DFT (r2SCAN) predicts that the neutral point defect V<sub>O</sub> in Sr<sub>2</sub>Al<sub>6</sub>O<sub>11</sub> (#58) has a vacancy-induced Δμ<sub>tot</sub> of 0.00 Bohr magnetons.
DFT (r2SCAN) gives the neutral point defect V<sub>N</sub> in YHf<sub>2</sub>N<sub>3</sub> (#164) a vacancy-induced Δμ<sub>tot</sub> of 0.00 Bohr magnetons.
DFT (r2SCAN) gives the neutral point defect V<sub>O</sub> in NaInSi<sub>2</sub>O<sub>6</sub> pyroxene a vacancy-induced Δμ<sub>tot</sub> of 0.00 Bohr magnetons.
DFT (r2SCAN) gives a neutral Se vacancy in CuPdAsSe2 (Cmc21) a vacancy-induced Δμ<sub>tot</sub> of 0.00 Bohr magnetons.
DFT (r2SCAN) gives the neutral point defect V<sub>Zn</sub> in SrPd<sub>2</sub>Zn<sub>2</sub> (#139) a vacancy-induced Δμ<sub>tot</sub> of 0.00 Bohr magnetons.
DFT (r2SCAN) predicts that the neutral point defect V<sub>Sn</sub> in Sn<sub>3</sub>Te<sub>4</sub> (#166) has a vacancy-induced Δμ<sub>tot</sub> of 0.00 Bohr magnetons.
r2SCAN+rVV10 predicts that a neutral Te vacancy in K3BiTe3 (P213) has a vacancy-induced Δμ<sub>tot</sub> of 0.00 Bohr magnetons.
DFT (r2SCAN) predicts that the neutral point defect V<sub>Se</sub> in rhombohedral dibismuth triselenide (#166) has a vacancy-induced Δμ<sub>tot</sub> of 0.00 Bohr magnetons.
DFT (r2SCAN) gives the neutral point defect V<sub>Ga</sub> in BaAuGa (#198) a vacancy-induced Δμ<sub>tot</sub> of 0.00 Bohr magnetons.
hybrid DFT (HSE06) predicts that the neutral point defect V<sub>O</sub> in disodium tin trioxide (Na<sub>2</sub>SnO<sub>3</sub>) (#15) has a vacancy-induced Δμ<sub>tot</sub> of 0.00 Bohr magnetons.
r2SCAN+rVV10 predicts that a neutral N vacancy in Pr5UN6 (C2/m) (remark: 4f moments left out) has a vacancy-induced Δμ<sub>tot</sub> of -0.21 Bohr magnetons.
DFT (r2SCAN) predicts that the neutral point defect V<sub>N</sub> in Zr<sub>4</sub>C<sub>3</sub>N (#166) has a vacancy-induced Δμ<sub>tot</sub> of 0.00 Bohr magnetons.
DFT (r2SCAN) gives the neutral point defect V<sub>O</sub> in pyroxene-type BiGaO<sub>3</sub> a vacancy-induced Δμ<sub>tot</sub> of 0.00 Bohr magnetons.
DFT (r2SCAN) predicts that a neutral O vacancy in Zn3Ru4O12 (Im-3) has a vacancy-induced Δμ<sub>tot</sub> of -2 Bohr magnetons.
r2SCAN+rVV10 predicts that the neutral point defect V<sub>Te</sub> in KAgTe (#62) has a vacancy-induced Δμ<sub>tot</sub> of 0.00 Bohr magnetons.
DFT (r2SCAN) gives the neutral point defect V<sub>Bi</sub> in RbAgBi<sub>2</sub>O<sub>4</sub> (#12) a vacancy-induced Δμ<sub>tot</sub> of 1 Bohr magnetons.